Computed values

| crystal | symmetry | theory | result | experiment |
|---|---|---|---|---|
| Ag<sub>2</sub>CdGeS<sub>4</sub> | I-4 | r2SCAN meta-GGA | density 4.76 g/cm³; energy above competing phases -9 meV/atom; cohesive energy 3.24 eV/atom | Ag2CdGeS4 (orthorhombic): density = 4.8334 g/cm³ (calculated from X-ray cell) |
| InAsTe<sub>3</sub> | Cmc2<sub>1</sub> | r²SCAN+rVV10 | density 6.27 g/cm³; energy above competing phases 23 meV/atom; cohesive energy 2.84 eV/atom | - |
| Sr2CuO4 | I4/mmm | r2SCAN meta-GGA | density 5.54 g/cm³; energy above competing phases 33 meV/atom; cohesive energy 4.71 eV/atom | - |
| Ta<sub>2</sub>Rh<sub>3</sub>Pd<sub>3</sub> | Pmmm | r2SCAN meta-GGA | density 13.89 g/cm³; energy above competing phases 23 meV/atom; cohesive energy 6.08 eV/atom; states at Fermi level 0.46 per eV per atom | - |
| Lu<sub>3</sub>ScS<sub>6</sub> | R3 | r2SCAN meta-GGA | density 5.49 g/cm³; energy above competing phases 25 meV/atom; cohesive energy 5.74 eV/atom | - |
| La2InTe | Cmcm | r2SCAN meta-GGA | density 6.38 g/cm³; energy above competing phases 7 meV/atom; cohesive energy 4.39 eV/atom; states at Fermi level 0.61 per eV per atom | - |
| W<sub>2</sub>AlB<sub>2</sub> | Cmmm | r2SCAN meta-GGA | density 12.48 g/cm³; cohesive energy 6.68 eV/atom; states at Fermi level 0.31 per eV per atom | - |
| Bi3SbTe6 | R-3m | r²SCAN+D4 | density 7.21 g/cm³; energy above competing phases -2 meV/atom | - |
| tetragonal NdRh2Ge2 | I4/mmm | r2SCAN meta-GGA | density 9.10 g/cm³; energy above competing phases -64 meV/atom; states at Fermi level 0.53 per eV per atom | - |
| FeNbO<sub>4</sub> | C2/m | r²SCAN+rVV10 | density 4.66 g/cm³; energy above competing phases 18 meV/atom; cohesive energy 6.25 eV/atom | - |
| KAsO3 | P-1 | r2SCAN meta-GGA | density 3.06 g/cm³; energy above competing phases -20 meV/atom; cohesive energy 4.12 eV/atom | - |
| As2TeSe6 | C2/m | r²SCAN+D4 | density 5.68 g/cm³; energy above competing phases 88 meV/atom; states at Fermi level 0.44 per eV per atom | - |
| CuZn2AlSe4 | I-4 | r²SCAN+rVV10 | density 5.09 g/cm³; energy above competing phases 2 meV/atom; cohesive energy 3.54 eV/atom | - |
| AcMgGa<sub>2</sub> | Pnma | DFT (PBEsol) | density 6.62 g/cm³; energy above competing phases 23 meV/atom; states at Fermi level 0.51 per eV per atom | - |
| FeAl<sub>3</sub>Si<sub>2</sub> | Pbcn | r2SCAN meta-GGA | density 3.76 g/cm³; energy above competing phases 16 meV/atom; cohesive energy 4.28 eV/atom; states at Fermi level 0.29 per eV per atom | - |
| Ta<sub>27</sub>S<sub>50</sub> | P1 | r2SCAN meta-GGA | density 7.28 g/cm³; energy above competing phases -11 meV/atom; cohesive energy 5.94 eV/atom; states at Fermi level 0.31 per eV per atom | - |